Calculated properties

1. hR24-WB3 (R-3m): DFT (LDA) density of states within about 0.4 eV of the Fermi energy 0.098 states/eV per atom
2. B₄CeNi (I4/mmm, No. 139): mBEEF density of states within about 0.4 eV of the Fermi energy 0.967 states/eV per atom
3. Pt4Pd5In4 (P-1), Ga substituting for In, 1 in 8: DFT-HSE06 density of states within about 0.4 eV of the Fermi energy 0.320 states/eV per atom
4. PdTa₂ (P4/nmm, No. 129): DFT-HSE06 density of states within about 0.4 eV of the Fermi energy 0.633 states/eV per atom
5. L10 NiPt (P4/mmm, No. 123), arsenic incorporated on the nickel sublattice, 6.25% As: DFT-r2SCAN density of states within about 0.4 eV of the Fermi energy 0.999 states/eV per atom, spin polarization near E_F -61.10 %, net spin magnetic moment per cell 18.59 μ_B, maximum local spin moment 0.968 μ_B
6. MoMn2Co (Fm-3m), neutral Mo vacancy, 32-atom cell: DFT-r2SCAN (remark: doubtful) density of states within about 0.4 eV of the Fermi energy 0.594 states/eV per atom, spin polarization near E_F -9.89 %, net spin magnetic moment per cell 43.67 μ_B, maximum local spin moment 3.072 μ_B
7. AgAu₅ (P4/mmm, No. 123), neutral silver vacancy, 24-atom cell: DFT-HSE06 density of states within about 0.4 eV of the Fermi energy 0.248 states/eV per atom
8. Mo₃Se₄TaTe₄ (Cm, No. 8), neutral molybdenum vacancy (site 1 of 3), 24-atom cell: DFT-HSE06 density of states within about 0.4 eV of the Fermi energy 0.275 states/eV per atom